Calculated properties

Task: estimate the DFT-PBEsol result for Zn incorporated on the Ga sublattice (Zn_Ga) (site 2 of 2) in Ga4Al3As7 (P1) (1 in 8).
Answer: a-axis lattice constant 5.667 Å, lattice parameter b 6.950 Å, c lattice constant 9.002 Å, mean dopant–neighbour distance over the 4 closest atoms 2.432 Å and change in average atomic volume -0.388 %

Task: estimate the DFT (r2SCAN) result for Ag4SiCO6 (Pm) (remark: doubtful: the cell and its end members may not have kept one structure).
Answer: alloy formation enthalpy from the P21/m parent compounds Ag2CO3 and Ag2SiO3 3.668 meV atom⁻¹

Task: estimate the DFT (r2SCAN) result for a neutral Cr vacancy in HgCr2Se4 (Fd-3m) (28-atom cell).
Answer: N(E) within ~0.4 eV of E_F 0.303 states/eV per atom, degree of spin polarisation around E_F 57.35 %, net spin magnetic moment per cell 18.11 μB and maximum spin magnetic moment on a single atom 3.075 μB

Q: What does DFT (r2SCAN) give for Zr incorporated on the Y sublattice (Zr_Y) (next to 3 Bi, 2 Ga and 10 Y) in Y10Ga3Bi3 (P-62m) (1 in 20)?
A: The N(E) within ~0.4 eV of E_F is 0.631 states/eV per atom.

Q: What does hybrid DFT (HSE06) give for Bi incorporated on the As sublattice (Bi_As) (next to 1 Al, 1 Ga and 2 In) in InGaAlAs3 (C2) (1 in 18)?
A: The substitutional energy is 1.27 eV.

Q: What does r2SCAN+SOC give for Si incorporated on the As sublattice (Si_As) in CuGeAsTe (R3m) (1 in 7)?
A: The N(E) within ~0.4 eV of E_F is 0.245 states/eV per atom.

Q: What does DFT-PBEsol give for TaRuCu4 (F-43m)?
A: The a-axis lattice constant is 6.675 Å, the theoretical density is 11.97 g/cm3, the avg. NN distance r_NN is 2.492 Å and the mean Cu–neighbor distance (6 nearest neighbors) is 2.360 Å.

Task: estimate the BEEF-vdW result for Sc incorporated on the Zr sublattice (Sc_Zr) in YZr3N4 (Pm-3m) (1 in 12).
Answer: N(E) within ~0.4 eV of E_F 0.295 states/eV per atom

Q: What does HISS give for RbSnInCl6(11-20) surface (P312) (3.5 Å film)?
A: The calculated minimum direct energy gap is 4.287 eV.

Task: estimate the AM05 result for MgCd3S2Se2(11-20) surface (R3m) (8.4 Å film) (remark: doubtful: it includes the strain energy of another functional's geometry).
Answer: surface energy per unit area 0.39 J/m2

Q: What does hybrid DFT (HSE06) give for the neutral Mn vacancy (V_Mn) (site 3 of 3) in barium manganese trioxide (R3m) (30-atom cell, from the pure elements) (remark: doubtful: it includes the strain energy of another functional's geometry)?
A: The formation enthalpy is 10.16 eV.

Task: estimate the hybrid DFT (HSE06) result for ZrRhAs (F-43m).
Answer: VRH shear modulus G 68.02 GPa, Young's modulus E in the Hill approximation 179.7 GPa, C11 237.0 GPa, C12 131.9 GPa, C44 80.83 GPa and Poisson's ratio (Hill) 0.321

Task: estimate the vdW-DF2 result for Rb2GeClIBr2 (Immm).
Answer: average volume per atom 40.9 Å3/atom

Q: What does BEEF-vdW give for Pd incorporated on the Ti sublattice (Pd_Ti) in anatase titania (I4_1/amd) (1 in 10)?
A: The substitutional energy is 9.22 eV.

Task: estimate the DFT (LDA) result for Mg3Se2Te(010) surface (Cc) (19.4 Å film).
Answer: electron affinity (EA) 3.93 eV

Q: What does rev-vdW-DF2 give for an atomically thin sheet of YFBr2 (Immm) (4 layers)?
A: The calculated minimum direct energy gap is 3.645 eV.

Q: What does DFT-PBEsol give for the neutral S vacancy (V_S) (site 2 of 6) in MgCd4HgS6 (Cm) (36-atom cell, from the pure elements)?
A: The formation enthalpy is 2.90 eV.

Task: estimate the hybrid DFT (HSE06) result for ZrTiCu (I4mm).
Answer: calculated band gap E_g 0.00 eV

Q: What does DFT-PBEsol give for Ta2WAl(110) surface (P4/mmm) (4.7 Å film)?
A: The surface energy per unit area is 2.30 J/m2.

Q: What does DFT (r2SCAN) give for Y2PtNiC (P4/mmm)?
A: The a-axis lattice constant is 4.955 Å and the c lattice constant is 3.596 Å.

Task: estimate the r2SCAN+rVV10 result for Na substituting for Hf in HfS3 (P21/m) (1 in 8).
Answer: net spin magnetic moment per cell 1 μB and maximum spin magnetic moment on a single atom 0.153 μB

Q: What does DFT (r2SCAN) give for a (10-10) thin film of Ti2NiAl3 (about 9 Å thick (on the ordered crystal's own axes)) (remark: doubtful)?
A: The work function φ is 4.07 eV.

Task: estimate the DFT (r2SCAN) result for Ca8Y(001) surface (I4/mmm) (10.9 Å film).
Answer: surface energy per unit area 0.53 J/m2

Task: estimate the hybrid DFT (HSE06) result for NaLiTe (P4/nmm).
Answer: calculated minimum direct energy gap 3.145 eV and hole effective mass m_h* harmonically averaged over directions 0.492 mₑ

Task: estimate the DFT (r2SCAN) result for MgY2Sc (P4mm).
Answer: a-axis lattice constant 3.613 Å, c lattice constant 8.732 Å, theoretical density 3.598 g/cm3, avg. NN distance r_NN 3.231 Å and minimum atomic pair distance r_min 3.093 Å

Task: estimate the SCAN result for N incorporated on the C sublattice (N_C) (site 5 of 5) in WTi2Si2C5 (R3m) (20% N).
Answer: N(E) within ~0.4 eV of E_F 0.244 states/eV per atom

Task: estimate the r2SCAN+D3(BJ) result for a neutral Sn-on-Hf antisite in HfZr2SnSe8 (P-3m1) (48-atom cell, from the pure elements).
Answer: formation enthalpy 3.79 eV

Q: What does BEEF-vdW give for MgYPd (Pnma)?
A: The N(E) within ~0.4 eV of E_F is 0.650 states/eV per atom.

Q: What does r2SCAN+SOC give for Sr2IrCdIn (Cm)?
A: The calculated band gap E_g is 0.00 eV.

Task: estimate the DFT (LDA) result for Sr2AuN(110) surface (P2_1/m) (8.9 Å film) (remark: doubtful: it includes the strain energy of another functional's geometry).
Answer: surface energy per unit area 0.92 J/m2

Task: estimate the DFT (r2SCAN) result for vanadium incorporated on the Sn sublattice in wurtzite-stannite copper zinc tin sulfide (1 in 4) (remark: doubtful).
Answer: calculated largest E_g near the Fermi energy 0.419 eV

Q: What does hybrid DFT (HSE06) give for Sn5HgSe6(010) surface (C2/m) (12.5 Å film) (remark: doubtful: this k-mesh is coarse for a metal)?
A: The E_vac − E_VBM is 4.58 eV.